Calculated properties

monoclinic Cs4RuO4 in C2/m, (010)-oriented surface, 6.6 Å thick by DFT-r2SCAN => VBM depth below vacuum 1.1 eV
BaAg2SiSe2Te2 in C2, As substituting for Se, 1 in 8 by DFT-r2SCAN => computed largest spacing between adjacent energy levels near the Fermi level 0.780 eV, computed highest occupied to lowest unoccupied eigenvalue gap 0.000 eV
rhombohedral Sr2AsI in R-3m, (11-20)-oriented surface, 18.2 Å thick by DFT (LDA) => VBM depth below vacuum 3.8 eV
rhombohedral Ga4Al3P7 in R3, As at the P position (site 3 of 3), substitution level 1/21 by HISS => computed largest spacing between adjacent energy levels near the Fermi level 2.544 eV, computed highest occupied to lowest unoccupied eigenvalue gap 2.544 eV
orthorhombic monocalcium silicate in Cmcm by MACE-MPA-0 (machine-learned potential) => G_Hill 132.0 GPa, E_VRH 320.5 GPa, VRH Poisson's ratio 0.214, polycrystalline longitudinal sound velocity 9.542 km/s, transverse elastic wave velocity in the polycrystal 5.755 km/s, Debye temperature Θ_D from the average sound velocity 888.9 K [observed: CaSiO3 (wollastonite, P-1): longitudinal speed of sound 7.48 km/s, transverse speed of sound 4.26 km/s, Debye temperature 594 K (from elastic constants)]
monoclinic PdTeSe in P21/m, (010)-oriented surface, 11.7 Å thick by DFT-r2SCAN => E_surf 0.7 J/m^2
monoclinic La6CO5 in C2/m, neutral La vacancy (site 2 of 2), cell size N_atoms = 36 by DFT-HSE06 => electronic density of states near the Fermi level (within about 0.4 eV) 0.269 states/eV per atom
monoclinic Sc3Pd7 in C2/m, (100)-oriented surface, 21.1 Å thick by DFT-HSE06 (remark: doubtful: it includes the strain energy of another functional's geometry) => E_surf 1.5 J/m^2
tetragonal Ru4RhAl5 in P4/m, (101)-oriented surface, 10.8 Å thick by DFT-PBEsol => E_surf 2.9 J/m^2
IrCo4 in I4/mmm, (101) surface, 7.6 Å film by DFT (LDA) => electronic density of states near the Fermi level (within about 0.2 eV) 1.461 states/eV per atom, spin polarisation in the vicinity of the Fermi level -37.69 %, largest local magnetic moment (spin contribution) 1.823 μ_B
orthorhombic ordered In0.2Ga0.2Al0.6Sb in Imm2, neutral antisite In on the Al sublattice (site 3 of 3), pure-element reservoirs, 50-atom supercell by DFT-HSE06 (remark: doubtful: it includes the strain energy of another functional's geometry) => formation energy E_f 0.2 eV
rhombohedral Pt5Cu3 in R-3m by SevenNet-0 (machine-learned potential) => C44 48.66 GPa, VRH Poisson's ratio 0.388
trigonal Pb2Bi2S3Po2 in P-3m1, neutral antisite Pb on the S sublattice (next to 3 Bi and 3 Pb), pure-element reservoirs, 36-atom supercell by r²SCAN+rVV10 => formation energy E_f 3.1 eV
tantalum(IV) selenide, Sb at the Ta position in a sheet, substitution level 1/12 by r²SCAN+SOC (remark: doubtful: it includes the strain energy of another functional's geometry) => substitution energy E_sub 3.0 eV
trigonal TiV8Mo3 in P3m1, Pb at the Mo position (next to 3 Mo, 1 Ti and 12 V), substitution level 1/9 by DFT-PBEsol => electronic density of states near the Fermi level (within about 0.4 eV) 0.900 states/eV per atom
perovskite NaCoF3, (001)-oriented surface, 10.7 Å thick by DFT-r2SCAN (remark: not the ground state) => magnetization M 0.6 μ_B/atom
hexagonal Fe2Co3 in P-6m2, Ir at the Co position (site 4 of 4), 16.7% Ir doping by DFT-r2SCAN => electronic density of states near the Fermi level (within about 0.4 eV) 0.977 states/eV per atom, spin polarisation in the vicinity of the Fermi level -61.42 %, cell spin magnetic moment 20.62 μ_B, largest local magnetic moment (spin contribution) 2.889 μ_B
trigonal TiPt4Se8Te2 in P3m1, neutral antisite Ti on the Pt sublattice (site 4 of 4), cell size N_atoms = 45 by rVV10 => electronic density of states near the Fermi level (within about 0.4 eV) 0.470 states/eV per atom, spin polarisation in the vicinity of the Fermi level 4.13 %, cell spin magnetic moment 0.276 μ_B, largest local magnetic moment (spin contribution) 0.095 μ_B
Au12AgZn3 in P4/mmm, neutral Au vacancy (site 3 of 5), 32-atom cell, from the pure elements by DFT (LDA) (remark: doubtful: it includes the strain energy of another functional's geometry) => formation energy E_f 1.6 eV
orthorhombic La2Rh2Au in Cmmm, (110)-oriented surface, 7.6 Å thick by DFT-PBEsol => vacuum work function 2.7 eV
ScRhPtIn, (100)-oriented slab, thickness ≈ 11 Å by DFT-r2SCAN => electronic density of states near the Fermi level (within about 0.2 eV) 0.409 states/eV per atom
rhombohedral SrCaNCl in R3m by DFT-PBEsol => E_f -1.6 eV atom⁻¹
HfTi2O, (100)-oriented slab, ~9 Å thick, indexed on the ordered crystal's axes by DFT-PBEsol => electronic density of states near the Fermi level (within about 0.2 eV) 0.880 states/eV per atom
zinc-blende gallium monophosphide, Br at the P position, substitution level 1/16 by DFT-r2SCAN => computed largest spacing between adjacent energy levels near the Fermi level 1.390 eV, computed highest occupied to lowest unoccupied eigenvalue gap 0.000 eV [observed: undoped GaP (sphalerite, F-43m): band gap 2.24 eV (298 K)]
Cd3SnS4 in P4/mmm, neutral Sn-on-Cd antisite (site 2 of 2), 32-atom cell, from the pure elements by OFR2 (remark: doubtful: it includes the strain energy of another functional's geometry) => formation energy E_f 0.5 eV
tetragonal MgLaRhSi2 in I-4m2, Al at the Si position, substitution level 1/10 by r²SCAN+SOC => substitution energy E_sub 0.9 eV
trigonal Cs2NaMnH6 in P-3m1, neutral Mn vacancy, cell size N_atoms = 60 by DFT-HSE06 => computed largest spacing between adjacent energy levels near the Fermi level 1.673 eV, cell spin magnetic moment 13 μ_B, largest local magnetic moment (spin contribution) 2.417 μ_B
La3Ga2Ge4 in C2/m, (001) surface, 8.5 Å film by DFT-r2SCAN => electronic density of states near the Fermi level (within about 0.2 eV) 0.441 states/eV per atom
Ti2TaNi in P4/mmm by DFT-HSE06 => electronic density of states near the Fermi level (within about 0.2 eV) 0.523 states/eV per atom, mean carrier speed at the Fermi energy 3.601 10⁵ m/s
rhombohedral CsAcS2 in R-3m, (11-20)-oriented surface, 4.4 Å thick by DFT-HSE06 => E_surf 0.5 J/m^2
Sc3AgIn2 in P4/mmm, neutral N interstitial, 24-atom cell by DFT-PBEsol => electronic density of states near the Fermi level (within about 0.4 eV) 0.733 states/eV per atom
tetragonal triuranium silicide, (101)-oriented surface, 7.3 Å thick by DFT-PBEsol => E_surf 2.0 J/m^2